Simulation summary

hybrid DFT (HSE06) gives lutetium tantalate (LuTaO4) [P2/c] a computed energy gap of 6.03 eV.

DFT (r2SCAN) predicts that Ti2O2N [Immm] has a heat of formation of -2.77 eV atom⁻¹.

r2SCAN+rVV10 gives Tl3AsS3 [P213] a computed energy gap of 1.67 eV.

DFT (r2SCAN) gives LuNi2CuZn2 [Cmmm] a bulk resistivity at room temperature of 10.0 μΩ·cm.